compound & space group & case & expt. & functional & remark & result \\
\hline
hexagonal Cr$_{5}$BSi$_{3}$ & P6$_{3}$/mcm, #193 & Si-site Al, 1 in 12 & - & PBEsol+DMFT & - & maximum PM-phase persistent d-shell moment 0.521 μB; largest instantaneous d-electron local moment 1.956 μB \\
SrBiBS4 & C2/m & (001) surface, 14.6 Å film & - & DFT-r2SCAN & - & electron affinity χ 3.80 eV \\
monoclinic MnFePt$_{2}$Ni$_{4}$ & C2/m, #12 & Fe-site Al, 1 in 4 & - & DFT-PBEsol & doubtful: it relaxed to a cell whose proportions differ from the given one's by over 8% & ΔE$_{sub}$ -1.79 eV \\
tetragonal BaMgAu$_{2}$Zn & I$\bar{4}$m2, #119 & - & - & PET-OMAD-S (machine-learned potential) & - & bulk modulus K 57 GPa \\
rhombohedral InSe & - & In-site Al (site 2 of 2), 1 in 14 & undoped InSe (γ, R3m): band gap = 1.25 eV (single crystal, 298 K, PL peak energy, exfoliated multilayer flake about 20 nm thick, photoluminescence) & HSE06+D3(BJ) & - & calculated largest eigenvalue gap in the neighborhood of the Fermi level 1.233 eV; calculated E$_{LUMO}$ − E$_{HOMO}$ 1.233 eV \\
trigonal Ba$_{2}$H$_{2}$O$_{2}$ClI & P3m1, #156 & Cl-site Se, 1 in 4 & - & DFT-r2SCAN & - & ΔE$_{sub}$ 3.47 eV \\
rhombohedral ordered SrPbSTe$_{0.25}$Se$_{0.75}$ & R3m, #160 & - & - & DFT-PBEsol & - & volume 28.4 A^3/atom \\
triclinic TiNb$_{2}$Mo$_{6}$ & P$\bar{1}$, #2 & (001)-oriented surface, 15.1 Å film & - & HISS & - & calculated band gap 0.00 eV \\
hexagonal Fe$_{6}$AlGaB & P$\bar{6}$, #174 & - & - & MACE-MPA-0 (machine-learned potential) & - & volume 11.4 A^3/atom \\
rhombohedral CdInAsS & R3m, #160 & (11$\bar{2}$0)-oriented surface, 12.7 Å film & - & DFT (LDA) & doubtful: it includes the strain energy of another functional's geometry & surface energy σ 0.54 J/m² \\
orthorhombic ordered ZrFe$_{4}$Si$_{0.5}$Ge$_{1.5}$ & Amm2, #38 & - & - & DFT-HSE06 & - & calculated band gap 0.00 eV \\
monoclinic Hf$_{2}$ZrFe$_{4}$Ge$_{4}$ & C2/m, #12 & - & - & rVV10 & - & DOS within ~0.4 eV of E$_{F}$ 0.894 states/eV per atom; spin polarization near E$_{F}$ -34.60 %; maximum local spin moment 1.493 μB \\